Computed values

With DFT-r2SCAN, we obtain for N interstitial transport along the (011) twin in MnP-structured NiSi (remark: not checked against measurements; some host atoms leave their sites in the lowest form) an E$_{seg}$ relative to the same defect in bulk NiSi (negative = bound) of -0.48 eV.